Computed values

monoclinic Y6TaNbO14 (space group C2/m), point defect Va_Y (q = 0) (site 3 of 3), 44-atom cell, chemical potentials of the pure elements
functional: r2SCAN+D3(BJ)
defect formation enthalpy ΔHf: 14.32 eV

tetragonal Sr2Au4Al3Ge (space group P-4m2), point defect Va_Al (q = 0) (4-fold site), 40-atom cell, chemical potentials of the pure elements
functional: PET-MAD-S 1.6 (machine-learned potential)
defect formation enthalpy ΔHf: 0.60 eV

HfCoSi (space group Pnma), neutral Co interstitial, 24-atom cell, from the pure elements
functional: DFT-HSE06
remark: doubtful: it includes the strain energy of another functional's geometry
defect formation enthalpy ΔHf: 2.68 eV

monoclinic Hf2Fe7 (space group C2/m), point defect Va_Hf (q = 0), 36-atom simulation cell, Hf-rich chemical potentials
functional: MACE-MPA-0 (machine-learned potential)
defect formation enthalpy ΔHf: 4.12 eV

La2AgCu3As4 (space group P-4m2), neutral O interstitial, 30-atom cell, from the pure elements
functional: DFT-HSE06
remark: doubtful: it includes the strain energy of another functional's geometry
defect formation enthalpy ΔHf: -1.64 eV

Mn7CdO12 (space group Im-3), neutral Cd-on-Mn antisite (6-fold site), 40-atom cell, from the pure elements
functional: DFT-HSE06
remark: doubtful: it includes the strain energy of another functional's geometry
defect formation enthalpy ΔHf: 1.91 eV

orthorhombic Ta5WMo6 (space group Immm), point defect W_Ta (q = 0) (site 3 of 3), 24-atom cell, chemical potentials of the pure elements
functional: DFT-r2SCAN
defect formation enthalpy ΔHf: 0.20 eV

rhombohedral Sc4Cu2GaAl (space group R-3m), point defect Va_Al (q = 0), 32-atom cell, chemical potentials of the pure elements
functional: DFT-PBEsol
defect formation enthalpy ΔHf: 1.84 eV

cubic TaRhNi4 (space group F-43m), point defect Rh_Ni (q = 0), 24-atom cell, chemical potentials of the pure elements
functional: MACE-MPA-0 (machine-learned potential)
defect formation enthalpy ΔHf: 0.45 eV

monoclinic CdHg4As2I4 (space group P21), point defect As_Hg (q = 0) (site 3 of 4), 44-atom cell, chemical potentials of the pure elements
functional: DFT-r2SCAN
defect formation enthalpy ΔHf: 1.86 eV

monoclinic Cs2SrSn2Se4 (space group C2/m), point defect Va_Se (q = 0) (3-fold site), 27-atom cell, chemical potentials of the pure elements
functional: DFT-HSE06
defect formation enthalpy ΔHf: 2.70 eV

trigonal TaNb2SiC4 (space group P3m1), point defect Va_Ta (q = 0), 32-atom cell, chemical potentials of the pure elements
functional: DFT-HSE06
remark: doubtful: it includes the strain energy of another functional's geometry
defect formation enthalpy ΔHf: 4.23 eV

rhombohedral Ni6AgS8 (space group R-3), point defect Va_S (q = 0) (next to 1 Ag and 3 Ni), 30-atom cell, chemical potentials of the pure elements
functional: DFT-HSE06
remark: doubtful: it includes the strain energy of another functional's geometry
defect formation enthalpy ΔHf: 0.81 eV

β-lithium hexafluorovanadate(III), point defect Va_F (q = 0) (site 1 of 9), 60-atom cell, chemical potentials of the pure elements
functional: WC
remark: doubtful: it includes the strain energy of another functional's geometry
defect formation enthalpy ΔHf: 5.04 eV

triclinic Ga4Al4P7As (space group P1), point defect Al_Ga (q = 0) (site 2 of 4), 32-atom cell, chemical potentials of the pure elements
functional: r2SCAN+rVV10
remark: doubtful: it includes the strain energy of another functional's geometry
defect formation enthalpy ΔHf: -0.45 eV

monoclinic YSc4AlN6 (space group Pm), point defect Va_Sc (q = 0) (site 2 of 4), 24-atom cell, chemical potentials of the pure elements
functional: DFT-r2SCAN
defect formation enthalpy ΔHf: 9.85 eV